Simulation summary

| Compound | Space group | Case | Method | Remark | Result |
|---|---|---|---|---|---|
| gas-phase reaction HfCl4(py) → HfCl4 + pyridine | - | py: pyridine | a collision-limit estimate on CCSD(T)//PBE0-D3(BJ) | not checked against measurements | log10 of an upper bound on the high-pressure rate constant in s⁻¹ (200 °C) 7.0; log10 of an upper bound on the high-pressure rate constant in s⁻¹ (300 °C) 8.9; log10 of an upper bound on the high-pressure rate constant in s⁻¹ (400 °C) 10.2 |
| TiN (100), bare | - | tricarbonyl(trimethylenemethane)ruthenium adsorbed on a full inhibitor layer of acetylacetone (enol) (bound by Hacac → C5H7O2* + ½ H2; 3.4 per nm²), less one molecule per cell,, 1.78 nm² cell, gas at 10 Pa | transition-state theory on rev-vdW-DF2//r2SCAN+rVV10 | not checked against measurements; its electronic state is in doubt; with estimated vibrations | log10 of the equilibrium fractional coverage by the intact molecule, ignoring reactions (250 °C) -11.4 |
| amorphous indium gallium zinc oxide with an atomic ratio of In:Ga:Zn = 1:1:4 | - | O atom (bonded to 1 In, 1 Ga and 1 Zn; 3.04 Å from the defect) at an O vacancy (charge 0; the missing O was bonded to 1 In, 1 Ga and 1 Zn; nearest metals In at 1.1 Å, Zn at 1.8 Å, Ga at 2.9 Å, Zn at 3.1 Å and Zn at 3.3 Å) | LAK on r2SCAN geometries | such values missed their lab check; a learned potential made the glass | quadrupole coupling C_Q of ¹⁷O 3.80 MHz |
| B2 ruthenium monoaluminide | Pm-3m | point defect Ir(Al) | PBEsol | not checked against measurements | relaxation volume 2.4 Å³; local moment on the solute 0.6 μB; change in the total moment from the defect 1.4 μB; slope of the formation energy with tensile biaxial strain in the (001) plane -35 meV/%; slope of the formation energy with tensile strain under uniaxial stress along [100] -12 meV/% |
| O-precovered Ru(0001) (0.25 ML, hcp sites, 2×2) | - | C atom (bonded to 3 H and N; C-N 1.41 Å; one of 2 alike) of intact adsorbed SiMe2(NMe2)2, coverage 0.99 per nm² | RPBE ΔSCF on r2SCAN+rVV10 geometries | not checked against measurements | core-level C 1s binding-energy shift (relative to C bonded to 3 H and N in gaseous SiMe2(NMe2)2, after adding the adsorbate-free surface's work function) -0.82 eV |
| two-atom system of uncharged N and Ru in free space | - | lowest electronic state found | scalar-relativistic r2SCAN | - | energy of the next electron configuration found above the lowest (0.45 Å apart) 0.39 eV; energy of the next electron configuration found above the lowest (0.5 Å apart) 0.36 eV |
| amorphous InZnO_x (In/Zn = 1/1) | - | Zn atom (neighbours O at 1.90, 2.00, 2.03 and 2.07 Å; nearest metal In at 2.90 Å), defect-free, quenched sample 4 | LAK ΔSCF on r2SCAN geometries | not checked against measurements; a learned potential made the glass | core-level Zn 2p binding-energy shift (relative to its element's mean in the defect-free film) 0.19 eV |
| disilicon dinitride oxide | Cmc21 | point defect Mg(Si), in the growth that favours it most, with chemical potentials relative to the elements of -2.26 eV for Mg and -1.6 eV for Si | r2SCAN with HSE06 band edges | not checked against measurements | formation energy with Fermi level at valence band top (charge +2) 5.68 eV; formation energy with Fermi level at valence band top (charge 0) 6.42 eV |
| La/Ta co-substituted Pca2₁ Hf0.5Zr0.5O2 (La on 3.12% of cation sites, Ta on 3.12% of cation sites) | - | stress-free, one quasi-random Hf15Zr15LaTaO64 cell, single domain, axis 1 the long one and 3 along the polarization as counted from fluorite | PBEsol | not checked against measurements | elastic constant C11 357 GPa; elastic constant C22 380 GPa; elastic constant C33 363 GPa; elastic constant C23 129 GPa; elastic constant C13 111 GPa; elastic constant C12 144 GPa |
| hafnon (hafnium(IV) silicate) | - | point defect V(O), charge -1, spin 1/2, about Cs symmetry, nucleus: O with 1 Si at 1.59 Å and 2 Hf at 2.02 to 2.76 Å, 2.76 Å from the atom with the most spin | HSE06 | this charge is never the stable one | isotropic ¹⁷O hyperfine coupling a -13.0 MHz; axial ¹⁷O hyperfine coupling b (A∥ = a + 2b) -1.70 MHz; quadrupole coupling eQVzz/h of ¹⁷O -3.37 MHz; field-gradient asymmetry η 0.03; net spin on the atom (in its Voronoi cell) 0.017 electrons; net s spin on the atom (in its PAW sphere) 0.001 electrons |
| cubic Dy2O3 | - | Sn on Dy's site, on the 8a site with 6 O neighbours at a mean 2.28 Å | G₀W₀@r2SCAN + r2SCAN relaxation energies | the host's gap may be too narrow; not converged with the cell's size; not checked against measurements; 4f levels left out | transition level above valence band (+1/-1) 4.12 eV |
| cobalt disilicide | Fm-3m | unsupported 1.24-nm-thick nanosheet with (100) faces, made, 9 atomic layers, both faces Si-terminated, with 7.1 N atoms/nm² adsorbed in an ordered layer on the top face | PBEsol on rescaled r2SCAN geometries | - | density of states at the Fermi level (per atom of the conductor) 0.268 states/(eV atom) |
| gas-phase ion-pair dissociation e⁻ + CH2FCF3 → CF3CH2⁺ (rearranged) + F⁻ + e⁻ | - | parent molecule: 1,1,1,2-tetrafluoroethane | PBE0-D3(BJ)//ωB97X-D3(BJ) | not checked against measurements | thermochemical threshold energy at 0 K 10.31 eV |
| V_O in a-In-Ga-O (In:Ga = 1:5) | - | 180-atom sample no. 5 | DD-PBE0 + transition-state theory with r2SCAN prefactors | a learned potential made the glass; not checked against measurements | log10 of the defect's diffusivity in cm²/s (at 100 °C, Fermi level at the conduction band minimum, with trapping at charge 0) -39.8; log10 of the defect's diffusivity in cm²/s (at 200 °C, Fermi level at the conduction band minimum, with trapping at charge 0) -31.4; log10 of the defect's diffusivity in cm²/s (at 300 °C, Fermi level at the conduction band minimum, with trapping at charge 0) -25.9; log10 of the defect's diffusivity in cm²/s (at 400 °C, Fermi level at the conduction band minimum, with trapping at charge 0) -22.1 |
| Si(100)-(2×1), with one H on each dimer atom | - | etch step (*Si)SiCl3 + HCl(g) → *SiH + SiCl4(g) (HCl breaking the last Si-Si back bond; once the site has reacted with 2 HCl), 1.18 nm² cell | RPBE//r2SCAN+rVV10 | r2SCAN+rVV10 missed its lab check on barriers; a lower path may exist; other bonds change too | activation barrier (from the adsorbed state) 2.53 eV; transition-state energy (relative to the separated reactants) 2.59 eV; reverse barrier (from the adsorbed products) 2.42 eV |
| H-terminated Si0.5Ge0.5(100)-(2×1) (one H per dimer atom) | - | reaction AsH3 → AsH2* + H* (opening one of the surface's Si-Ge bonds), 1.22 nm² cell, gas at 10 Pa | transition-state theory on r2SCAN+rVV10 | this method missed its lab check on sticking probabilities; one random arrangement of the alloy | log10 of the prefactor of the reaction from the adsorbed state in s⁻¹ (250 °C) 11.4; log10 of the rate constant of the reaction from the adsorbed state in s⁻¹ (250 °C) -6.0 |